Calculated properties

crystal; space group; case; functional; result
Rh₄Zn₃Sb; I4/mmm, no. 139; neutral Zn vacancy (V_Zn) (next to 8 Rh, 1 Sb and 5 Zn), 32-atom simulation cell; DFT-r2SCAN; "average nearest-neighbor outward relaxation at the defect site -0.021 Å; largest displacement magnitude among host-lattice atoms 0.088 Å"
Sc₂TiRh₅B₂; P4/mbm, no. 127; C-for-B substitution (C_B), 1/8 substitution; DFT-r2SCAN; substitution energy E_sub 2.19 eV
scheelite-type LuVO₄; I4₁/a, no. 88; Bi-for-Lu substitution (Bi_Lu), 1/8 substitution; DFT-r2SCAN; substitution energy E_sub 6.86 eV
V₅Ni; Cmmm, no. 65; -; DFT-r2SCAN; V/N 12.7 Å^3/atom
Ti₃TaGe₂Si₆; C222, no. 21; -; DFT-r2SCAN; density of states within about 0.4 eV of the Fermi energy 0.269 states/eV per atom
LiSr₃IrO₆; R-3c, no. 167; Pd-for-Ir substitution (Pd_Ir), 1/4 substitution; DFT-r2SCAN; "density of states within about 0.4 eV of the Fermi energy 0.230 states/eV per atom; spin polarization near the Fermi level -97.07 %; net spin magnetization integrated over the cell 7 μB; highest spin magnetic moment among all atomic sites 1.131 μB"
Zn₃CuS₄; P-43m, no. 215; -; DFT (LDA); ΔH_f -0.67 eV/atom
Sr₅Si₄(0 1 0) surface; C2/m, no. 12; t_film = 9.6 Å; DFT (LDA); WF 2.05 eV
NbCo; Pnma; -; DFT-PBEsol; V/N 13.9 Å^3/atom
W₃Mo₂S₇Se₃; Cm, no. 8; P-for-S substitution (P_S) (site 5 of 7), 1/14 substitution; rVV10; substitution energy E_sub 1.72 eV
Ba₂CaTaO₆(0 1 0) surface; C2/m, no. 12; t_film = 5.9 Å; DFT-r2SCAN; density of states within about 0.2 eV of the Fermi energy 0.939 states/eV per atom
V₃SnGe₅; C2, no. 5; -; DFT-PBEsol; V/N 15.1 Å^3/atom